Computed values

| Crystal | System | Method | Remark | Average initial-state O 1s BE shift vs. the same atoms in the defect-free cell [eV] |
|---|---|---|---|---|
| a-InGaZnO4 (low density, 4.75 g/cc) | 10 O atoms (those within 4 Å of the defect) at an O vacancy holding one H (charge -1; as H on metal; the missing O was bonded to 3 In; nearest metals In at 2.0 Å, In at 2.6 Å, In at 2.9 Å, Zn at 3.1 Å and In at 3.6 Å) | DFT (r2SCAN) | not checked against measurements; a learned potential made the glass; metals trap two of the electrons, and in HSE06 such forms are almost never as stable as charge +1; without the cell's charged background, about 0.2 eV higher per unit of positive charge | 0.17 |